Calculated properties

r²SCAN run on Sr3Be2O5 in P21/c finished: net magnetic moment = 0.00 μB/atom